PbSn4SeTe4 (I4mm), +1% biaxial strain in the (100) plane | HSE06 | calculated min. direct gap 0.488 eV
MoSe4Sr (#88) | evGW@r2SCAN | calculated min. direct gap 1.689 eV
GaNbO4 (gallium orthoniobate) (#119), at the lattice parameters of AlNbO4 | DD-r2SCANH | calculated min. direct gap 4.247 eV
As2Mg (#98), +5.4% [110]/[001] shear strain | DSH | calculated min. direct gap 1.501 eV
Si7Sn (#8), +1.6% (001) biaxial strain | optB86b-vdW | calculated min. direct gap 0.553 eV
Al2GaP3 (#44) | PBEsol | calculated min. direct gap 1.779 eV
N2Si (#205) | PBE0 | calculated min. direct gap 8.144 eV
AsAuSr2 (#166) | HSE06 | calculated min. direct gap 0.989 eV | reciprocal of the direction-averaged inverse hole effective mass 0.661 m_e